Simulation summary

At the r²SCAN level, SnGeO3 (space group P-31c) shows a V/N of 15 Å³ per atom.
According to HSE06, HgBe7Te8 (space group C2, No. 5) has a theoretical bandgap energy of 2.4 eV.
At the r²SCAN level, Mg4NiO5 (space group Fdd2, No. 43) shows a highest magnetic moment on any atom of 1.61 μB, a magnetization of 0.00 T and a magnetic energy difference ΔE = E_other − EFM (lowest-energy other order) of -73 meV per magnetic atom.
At the r2SCAN+rVV10 level, the (20-21) Cu3Ga surface (space group P63/mmc, No. 194) shows a work function φ of 4.8 eV.
At the r²SCAN level, ordered In0.5Ga0.5As0.5P0.5 (space group R3m, No. 160) shows a formation energy from the elements of -0.4 eV/atom.
According to PBEsol, Ac3O4 (space group P-3m1, No. 164) has a theoretical bandgap energy of 0.0 eV.
At the r²SCAN level, the (100) Nb3VO4 surface (space group Pm-3n, No. 223) (slab: large) shows an E_ads(H) from r2SCAN of -0.54 eV.
At the r²SCAN level, LiMg4Pd2Pt4Tl (space group P4/nmm, No. 129) shows a net magnetic moment μ of 0.0 μ_B/atom.
According to r2SCAN+rVV10, ordered TiTe1.5S0.5 (space group Pm, No. 6) has a G of 19 GPa and a tensile modulus of 47 GPa.
At the r2SCAN+rVV10 level, SbSe2 (space group Cmc21, No. 36) shows a ρ_calc of 5.61 g cm⁻³, a decomposition energy (negative if stable) of -1 meV/atom and an E_coh per atom of 2.97 eV/atom.
According to r²SCAN, Cu5Au4Si (space group Cmmm, No. 65) has a G of 28 GPa and a tensile modulus of 79 GPa.
According to r²SCAN, cation-ordered rock-salt Li3NbO4 has a ρ_calc of 3.99 g cm⁻³, a decomposition energy (negative if stable) of -35 meV/atom and an E_coh per atom of 5.44 eV/atom.
At the r2SCAN+rVV10 level, Rb3LiHf11Te24 (space group P-1, No. 2) shows a formation energy from the elements of -1.0 eV/atom.
At the r2SCAN+rVV10 level, Hg3Bi4Sb2 (space group P-1, No. 2) shows a formation energy from the elements of 0.1 eV/atom.
According to r2SCAN+rVV10, InBS3 (space group R-3c, No. 167) has a ρ_calc of 3.78 g cm⁻³, a decomposition energy (negative if stable) of 61 meV/atom and an E_coh per atom of 4.20 eV/atom.
At the r²SCAN level, Lu5Ir4Ge10 (space group P4/mbm, No. 127) shows a V/N of 18 Å³ per atom.
At the r2SCAN+rVV10 level, Rb8FeSb7S16 (space group C2, No. 5) shows a V/N of 32 Å³ per atom.
At the r2SCAN+rVV10 level, the (20-3) Ca3Sc8In3S16 surface (space group C2/m, No. 12) shows a work function φ of 3.4 eV.
At the r²SCAN level, Cu4PSe4I (space group I-4, No. 82) shows a ρ_calc of 5.60 g cm⁻³, a decomposition energy (negative if stable) of 11 meV/atom and an E_coh per atom of 3.23 eV/atom.
According to band alignment in G0W0 (on r2SCAN's bands), the (100) TiOF2·2H2O surface (space group P21, No. 4) has a G0W0 ionization potential of 9.63 eV and an electron affinity from one-shot GW of 3.86 eV.
At the HSE06 level, MgSc4HfN6 (space group C2/m, No. 12) shows a theoretical direct gap Eg^dir of 2.37 eV and a bandgap calculated with spin–orbit coupling (SOC) of 1.22 eV.
At the r²SCAN level, the (001) DyCo2B2 surface (space group I4/mmm, No. 139) (NM calculation) shows a surface energy γ of 2.0 J m-2.
At the r²SCAN level, LiB3N (space group P-3m1, No. 164) shows a V/N of 8 Å³ per atom.
According to r²SCAN, the (110) surface of AgBi2CuCl8 (space group P2/c) has a surface energy γ of 0.1 J m-2.
According to HSE06, Ga4Al2O9 (space group C2/m, No. 12) has a theoretical bandgap energy of 4.8 eV.
According to r²SCAN, Sc9Mg3O2 (space group P-3m1, No. 164) (remark: the magnetic order is undecided) has a highest magnetic moment on any atom of 0.04 μB, a magnetization of 0.02 T, a magnitude of the spin polarization at the Fermi level of 12 % and a magnetic energy difference ΔE = E_other − EFM (lowest-energy other order) of 0.0 meV per magnetic atom.
According to r²SCAN, the (017) Th4Mg3Si2 surface (space group Amm2, No. 38) has a surface energy γ of 0.9 J m-2.
According to r²SCAN, TaRu (space group P2/m) has a G of 113 GPa and a tensile modulus of 296 GPa. Experimentally, TaRu (L1_0, P4/mmm) has a Young's modulus of 250 GPa.
According to diffusion Monte Carlo on cohesion (with LDA's fixed nodes), Na2MgSbBr (space group P4/nmm, No. 129) has a DMC cohesive energy of 2.64 eV/atom.
According to r²SCAN, Pd5Pb (space group R-3m) has a G of 36 GPa and a tensile modulus of 100 GPa.
According to r²SCAN, Zn2GeS4 (space group I-42m) has a ρ_calc of 3.70 g cm⁻³, a decomposition energy (negative if stable) of 7 meV/atom and an E_coh per atom of 3.39 eV/atom.
According to r2SCAN+U, Mg17Ni18RhO36 (space group P-1, No. 2) has a ρ_calc of 5.36 g cm⁻³ and a decomposition energy (negative if stable) of 25 meV/atom.